Calculated properties

Formula	Symmetry	Case	Method	Result
Si2CGe	Pmn2_1, orthorhombic	-	PBE	lattice constant a 3.541 Å; lattice constant b 7.170 Å; lattice constant c 4.993 Å; density 3.688 g/cm³; mean distance to the nearest neighbour 2.032 Å; shortest distance between two atoms 1.902 Å
Zr2Se3S	P21	-	r2SCAN	highest zone-centre vibration of the computed cell 280.1 cm⁻¹; energy of mixing from ZrS2 and ZrSe2 in the P21/c structure 14.66 meV/atom
cubic SrF2	Fm-3m, cubic	(111) facet, 10.0 Å film	PW91	calculated smallest direct gap 6.786 eV
ilmenite-type MgGeO3	R-3	(0001) surface, 9.3 Å film	PBE	mean distance to the nearest neighbour 1.915 Å; distance between the film's outermost nuclei 7.437 Å; shortest distance between two atoms 1.863 Å